near-interface hydrogen interstitial in SiO₂/4H-SiC(112̄0), 6.8 Å into the 4H-SiC from interface 1, bonded to 1 C + 1 Si at charge +1, bonded to 4 Si at charge -1 by HSE06 (remark: one site in one model; a metastable level; its depth differs with its charge; this method missed its lab check) => defect level (0/-1) above EV of 4H-SiC 1.24 eV, depth of the 0/-1 charge transition level below the conduction band edge of 4H-SiC 1.90 eV, 0/-1 trap level above the valence band edge of amorphous SiO₂ 3.62 eV, separation between the amorphous SiO₂ conduction-band edge and the 0/-1 trap level, EC − Et 3.86 eV